Calculated properties

Co₅MoPtTi (Pmm2)
functional: HSEsol
calculated energy band gap: 0.00 eV

CdMnPdTi (Pmmm), +0.75% biaxial strain in the (010) plane
functional: GGA-PBEsol
remark: doubtful
calculated energy band gap: 0.00 eV

Mg2Pb3S3Se2 (Imm2)
functional: LAK
calculated energy band gap: 1.19 eV

Li₂SnTe₃ (Cm), Imm2 order
functional: MN15-L
calculated energy band gap: 0.88 eV

F₆NO₂P (C2/m), +2% biaxial strain in the (001) plane, other dimensions held
functional: AK13
calculated energy band gap: 3.19 eV

Mo₄S₇Te (R3m)
functional: LDA
calculated energy band gap: 0.87 eV

Pt₆STe₅ (R32)
functional: LDA
calculated energy band gap: 0.00 eV

Co₄Mn₃Si (P4/mmm)
functional: SOGGA
calculated energy band gap: 0.00 eV

F₈GaNb (Cmmm)
functional: WC
calculated energy band gap: 3.52 eV

GaI₃Na₂ (C2/m), Immm order
functional: HSE06
calculated energy band gap: 3.31 eV

zinc telluride (P6₄22)
functional: r²SCAN
calculated energy band gap: 0.99 eV
measured: ZnTe (zinc blende, F-43m): band gap 2.25 eV

CrIr₂Ni₉ (P4/mmm)
functional: optB88-vdW
calculated energy band gap: 0.00 eV